Computed values

At the PBEsol on HSE06 geometries level, Ge in an interstitial position (Geᵢ) in diamond cubic silicon (charge +1, spin 1/2, about C3v symmetry, nucleus: Si with 4 Si at 2.35 to 2.41 Å, 2.97 Å from the atom with the most spin, mean of 3 alike) (remark: this charge is never the stable one; probably depends on the cell's size) shows an atomic spin population (Voronoi partitioning) of 0.017 electrons.
At the DD-PBE0 on HSE06 geometries level, N in an interstitial position (Nᵢ) in monoclinic zirconium dioxide (charge -2, spin 1/2, about C1 symmetry, nucleus: Zr with 7 O at 2.10 to 2.44 Å and 1 N at 2.17 Å, 2.17 Å from the atom with the most spin) (remark: this charge is never the stable one) shows an e²qQ/h (⁹¹Zr) of 26.4 MHz and an atomic spin population (Voronoi partitioning) of 0.007 electrons.
According to r2SCAN-D4//PBE0-D3(BJ), the gas-phase reaction Sc(tBu)Cl2 → ScCl2 + tBu (remark: not checked against measurements) has an enthalpy of bond dissociation at 298 K of 235.6 kJ/mol.
According to LDA on r2SCAN+rVV10 geometries, an unsupported (100) nanosheet comprising 6 cationic layers of orthorhombic Pca21-ZrO₂ (polar c axis, 1×2 surface cell (51 Å²), unpassivated, 2 Al_Zr + 1 V_O per cell, Al in the subsurface (second) cation layer) (remark: the same calculation in r2SCAN+rVV10 missed its lab check; the doped film is only metastable; includes the doped film's leaving its phase with the dopants in the middle) has an energy change on moving Al from the slab center to the given site (negative if downhill) of 0.024 eV per Al.